Task: estimate the DFT (PBE) result for monoclinic CuH$_{4}$TeO$_{6}$ [C2].
Answer: largest atomic moment 0.58 μB, magnetisation 0.00 T and lead of parallel spins over the best other order -32 meV per magnetic atom

Q: What does r2SCAN meta-GGA give for orthorhombic NbMoFeB$_{2}$ [Cmmm]?
A: The largest atomic moment is 2.28 μB, the magnetisation is 0.00 T, the size of the spin polarisation at Fermi level is 0.0 % and the lead of parallel spins over the best other order is -34 meV per magnetic atom.

Q: What does r2SCAN+rVV10 give for cubic Cs$_{2}$MnFe(CN)$_{6}$ [Fm$\bar{3}$m]?
A: The largest atomic moment is 4.19 μB, the magnetisation is 0.20 T and the lead of parallel spins over the best other order is 1 meV per magnetic atom.

Q: What does r2SCAN meta-GGA give for LiCo2FeS4 [C2]?
A: The largest atomic moment is 3.40 μB and the magnetisation is 0.00 T.

Q: What does r2SCAN+U give for rhombohedral BaNiCo$_{3}$O$_{8}$ [R$\bar{3}$m]?
A: The largest atomic moment is 1.52 μB, the magnetisation is 0.07 T and the lead of parallel spins over the best other order is -71 meV per magnetic atom.

Task: estimate the r2SCAN+U result for LiFe3Cr2O8 [Imm2].
Answer: largest atomic moment 3.94 μB, magnetisation 0.40 T and lead of parallel spins over the best other order -115 meV per magnetic atom
Measurements on Li0.5Fe1.5CrO4 (alloy, spinel) find a saturation moment per atom of 0.12 μB.

Q: What does r2SCAN+rVV10 give for Mn5(NH3)2Se5 [Imm2]?
A: The largest atomic moment is 4.08 μB, the magnetisation is 0.00 T and the lead of parallel spins over the best other order is -302.7 meV per magnetic atom.

Q: What does r2SCAN+U+rVV10 give for triclinic MnTcO$_{3}$ [P$\bar{1}$]?
A: The largest atomic moment is 4.02 μB, the magnetisation is 0.00 T and the lead of parallel spins over the best other order is -110 meV per magnetic atom.

Q: What does r2SCAN meta-GGA give for CoGa2Se4 [I-4]?
A: The largest atomic moment is 2.35 μB, the magnetisation is 0.00 T and the lead of parallel spins over the best other order is -14 meV per magnetic atom.

Q: What does r2SCAN meta-GGA give for Sr4MnO5 [Cmcm]?
A: The largest atomic moment is 2.99 μB, the magnetisation is 0.00 T, the size of the spin polarisation at Fermi level is 0.0 % and the lead of parallel spins over the best other order is -36 meV per magnetic atom.

Task: estimate the DFT (PBE) result for rhombohedral NiMnF$_{6}$ [R$\bar{3}$].
Answer: largest atomic moment 2.40 μB, magnetisation 0.00 T and lead of parallel spins over the best other order -2 meV per magnetic atom
As measured, NiMnF6 (R-3) has a saturation moment per atom of 0.569 μB (LiSbF6 type, 4.2 K, magnetization vs 1/H).

Q: What does r2SCAN meta-GGA give for tetragonal KLiMnSe$_{2}$ [I$\bar{4}$m2]?
A: The largest atomic moment is 4.19 μB, the magnetisation is 0.00 T and the lead of parallel spins over the best other order is -112 meV per magnetic atom.